At the EAM (force field) level, Pd2Au2AgCu2 (#12) (remark: without LO-TO splitting) shows a highest optical phonon frequency at Γ of 186 cm⁻¹. At the LDA level, W3Pt (#223) (remark: doubtful: it includes the strain energy of another functional's geometry) shows a formation enthalpy of -0.01 eV per atom. According to BEEF-vdW, the (010) surface of CaPtAl (Pbcm) (3.8 Å film) (remark: doubtful: it includes the strain energy of another functional's geometry) has a γ_surf of 1.18 J/m2. At the LAK level, Co_Cu in CuGa5 (#140) (substitution level 1/4) shows a DOS near EF (about ±0.4 eV) of 0.229 states/eV per atom. At the r2SCAN level, the (100) surface plane of Ag2ZnSiO4 (#82) (film 9.9 angstroms in thickness) shows a γ_surf of 0.89 J/m2. At the PBEsol level, Rb2NaMnF6 (#139) shows a largest local spin magnetic moment μ_spin of 3.328 μ_B. At the MACE-MPA-0 (machine-learned potential) level, YAu3Ga2 (C2/m) shows an isotropic shear modulus μ (Hill approximation) of 24.83 GPa, an aggregate Young's modulus Y (VRH) of 68.13 GPa, a Hill-averaged Poisson ratio of 0.372, an isotropic aggregate VP of 3.236 km s⁻¹, a transverse acoustic velocity vT in polycrystalline form of 1.462 km s⁻¹ and a θD^el of 182.3 K. At the r2SCAN level, Ra2Bi3SbO12 (C2) shows an energy of mixing ΔE_mix (reference states: RaBi2O6 and RaSb2O6, both in space group P-31m) of 2.622 meV/atom.